cleavage of hydrogen from surface-bound CH3CH, with CH2CH and H both staying adsorbed, on C54-TiSi2(111) terminated by silicon
functional: harmonic transition-state theory on RPBE//rev-vdW-DF2
log₁₀ of the forward rate constant k_f (s⁻¹) at 200 °C: 6.3
log₁₀ of the forward rate constant k_f (s⁻¹) at 300 °C: 7.5
log₁₀ of the forward rate constant k_f (s⁻¹) at 400 °C: 8.3
log10 of the site-normalized backward rate constant in s⁻¹ at unit coverages, 300 °C: 8.3